First-principles data

tetragonal Al1 Mn1 Pt2(1 1 0) surface in P4/mmm, t_film = 4.0 Å by DFT-PBEsol (remark: not the ground state; doubtful) => spin polarisation of the electronic states near the Fermi level -18.73 %